At the r²SCAN ΔSCF level, platinum at the gallium position in InGaZnO₄ (P2/m, no. 10) (Ga and Zn ordered in rows, charge -1, atom: Zn with 5 O at 1.89 to 2.45 Å, 3.7 Å from the defect) (remark: such values missed their lab check, which had only other elements) shows a Zn 2p core-level shift (CLS) referenced to the ideal bulk crystal of -0.61 eV, an initial-state Zn 2p binding-energy shift with respect to the pristine crystal of -0.55 eV and a final-state term of the Zn 2p CLS (referenced to the defect-free bulk) of -0.06 eV.